Task: estimate the B3LYP result for Ga2BP3 in P3m1 (+1.2% [0001] uniaxial strain).
Answer: theoretical smallest direct gap 2.195 eV

Q: What does HSE06 give for NbAg4 in I4/m (-3% (001) biaxial strain) (remark: without LO-TO splitting)?
A: The top optical phonon is 194 cm-1.